Calculated properties

When interstitial H near the a-SiO2/a-InGaZnO4 interface (model 2) (host a-SiO2, depth from interface 1: 1.5 Å, bonded neighbors: 1 O at q = +1, 1 O at q = -1) is calculated with TASK (remark: one site in one model; shallow levels aren't counted; its depth differs with its charge), the lowest-formation-energy charge state across the whole amorphous InGaZnO4 band gap is 1 e.